Calculated properties

[r2SCAN+rVV10] monolayer PtS2 on a polar monolayer of CuGaP2Se6, √3×√3 on 1×1 cells, rotated by 30°, the polar layer strained to fit (remark: not checked against measurements): biaxial strain Δa/a_0 of the CuGaP2Se6 sheet = -3.29 %, biaxial strain Δa/a_0 of the PtS2 sheet = 0.00 %